{"formula": "monoclinic C15H17CuN5O", "sg": "P2_1", "xc": "hybrid DFT (HSE06)", "calculated least direct gap [eV]": 2.87}
{"formula": "monoclinic germanium oxide", "sg": "C2/c", "xc": "DFT (r2SCAN)", "electron effective mass [m_e]": 0.50}